Computed values

hafnium orthosilicate (HfSiO4) (P4/nbm); PBEsol; calculated lowest direct band-gap energy E_dir: 4.022 eV
LiHfIrSi (F-43m); DD-r²SCANH; calculated lowest direct band-gap energy E_dir: 2.958 eV
MgPb2S2Se (I4/mmm), at 2 GPa; r²SCAN50; calculated lowest direct band-gap energy E_dir: 3.526 eV
2H delafossite silver aluminum oxide, +1% strain applied along the [0001] axis; PBEsol+D3(BJ); calculated lowest direct band-gap energy E_dir: 2.534 eV